HSE06 on r²SCAN geometries predicts that an In atom (with a share of the trapped electrons; neighbours O at 2.12, 2.18, 2.25 and 2.41 Å; nearest metal In at 2.84 Å; 1.97 Å from the defect) at an O vacancy holding one H (charge -1; as H on metal; the missing O was bonded to 4 In; nearest metals In at 1.9 Å, In at 2.0 Å, In at 2.5 Å, In at 2.7 Å and Ga at 3.6 Å) in reduced-density amorphous InGaZnO4 (ρ = 5.53 g cm⁻³) (remark: such values missed their lab check, which had only other elements; a learned potential made the glass; metals trap two of the electrons, and in HSE06 such forms are almost never as stable as charge +1; includes a lasting rearrangement of the glass) has a ¹¹⁵In nuclear quadrupole coupling constant (C_Q) of -279 MHz and an asymmetry parameter η of the electric field gradient tensor of 0.86.